MACE-MPA-0 (machine-learned potential) run on orthorhombic vanadium tantalum boride VTa3B4 (#25) (remark: without LO-TO splitting) finished: highest-frequency Γ mode without LO–TO splitting = 613 1/cm
MACE-MPA-0 (machine-learned potential) run on RuNb3C2N2 (P3m1) (remark: without LO-TO splitting) finished: highest-frequency Γ mode without LO–TO splitting = 518 1/cm
PET-OMat-S (machine-learned potential) run on tetragonal Cu2CoAl2 intermetallic (#139) (remark: without LO-TO splitting) finished: highest-frequency Γ mode without LO–TO splitting = 331 1/cm
PET-OMat-S (machine-learned potential) run on rhombohedral As2CaFeO6 (#146) (remark: without LO-TO splitting) finished: highest-frequency Γ mode without LO–TO splitting = 695 1/cm
GFN1-xTB (tight binding) run on SSeTi, two-dimensional crystal, +4% uniaxial strain in its plane, at right angles to a shortest lattice vector (remark: without LO-TO splitting) finished: highest-frequency Γ mode without LO–TO splitting = 297 1/cm
MACE-MPA-0 (machine-learned potential) run on MgGaSiN3 (Cc) (remark: without LO-TO splitting) finished: highest-frequency Γ mode without LO–TO splitting = 835 1/cm
PBEsol run on ScIn2YN4 (Pmm2) (remark: without LO-TO splitting) finished: highest-frequency Γ mode without LO–TO splitting = 602 1/cm
PET-OMAD-S (machine-learned potential) run on cubic Nb6AlPb intermetallic (#200) (remark: without LO-TO splitting) finished: highest-frequency Γ mode without LO–TO splitting = 267 1/cm
PBEsol run on Pd4NiCoSn2 (Pmmm) (remark: without LO-TO splitting) finished: highest-frequency Γ mode without LO–TO splitting = 230 1/cm
MACE-MPA-0 (machine-learned potential) run on GeTi4C4Sn (I-4) (remark: without LO-TO splitting) finished: highest-frequency Γ mode without LO–TO splitting = 540 1/cm
MACE-MPA-0 (machine-learned potential) run on monoclinic lanthanum aluminum titanium oxide LaAlTiO5 (#15) (remark: without LO-TO splitting) finished: highest-frequency Γ mode without LO–TO splitting = 781 1/cm
HSE06 run on Hf5Zn4Al (P4/mmm) (remark: without LO-TO splitting) finished: highest-frequency Γ mode without LO–TO splitting = 287 1/cm
MACE-MPA-0+D3(BJ) (machine-learned potential) run on rhombohedral AlIn6P5Sb2 (#160) (remark: without LO-TO splitting) finished: highest-frequency Γ mode without LO–TO splitting = 335 1/cm
PBEsol run on tetragonal Pt4CoAl5 intermetallic (#123) (remark: without LO-TO splitting) finished: highest-frequency Γ mode without LO–TO splitting = 396 1/cm
PET-OMat-S (machine-learned potential) run on CsSrH3 (Pm-3m), +1% uniaxial strain along [001] (remark: without LO-TO splitting) finished: highest-frequency Γ mode without LO–TO splitting = 992 1/cm
LDA run on tetragonal CaCoNiSn2 intermetallic (#119) (remark: without LO-TO splitting) finished: highest-frequency Γ mode without LO–TO splitting = 254 1/cm
PBEsol run on tetragonal Pt6AgAuZn4 intermetallic (#139) (remark: without LO-TO splitting) finished: highest-frequency Γ mode without LO–TO splitting = 222 1/cm
PET-OMat-S (machine-learned potential) run on rhombohedral nickel ruthenium tantalum oxide Ni2RuTaO6 (#146) (remark: without LO-TO splitting) finished: highest-frequency Γ mode without LO–TO splitting = 728 1/cm
SevenNet-0+D3(BJ) (machine-learned potential) run on tetragonal ordered GaAs0.2Sb0.8 (#82) (remark: without LO-TO splitting) finished: highest-frequency Γ mode without LO–TO splitting = 200 1/cm
PET-MAD-S 1.6 (machine-learned potential) run on tetragonal Ti3WCu2 intermetallic (#123) (remark: without LO-TO splitting) finished: highest-frequency Γ mode without LO–TO splitting = 260 1/cm
PBEsol run on monoclinic cesium rubidium potassium chloride CsRbK2Cl4 (#10) (remark: without LO-TO splitting) finished: highest-frequency Γ mode without LO–TO splitting = 151 1/cm
PET-OMat-S (machine-learned potential) run on tetragonal CHfNZr (#99) (remark: without LO-TO splitting) finished: highest-frequency Γ mode without LO–TO splitting = 578 1/cm
PET-OMat-S (machine-learned potential) run on orthorhombic calcium nickel silicide CaNiSi2 (#63) (remark: without LO-TO splitting) finished: highest-frequency Γ mode without LO–TO splitting = 416 1/cm
HSE06 run on orthorhombic ScCuAlSn intermetallic (#47) (remark: without LO-TO splitting) finished: highest-frequency Γ mode without LO–TO splitting = 310 1/cm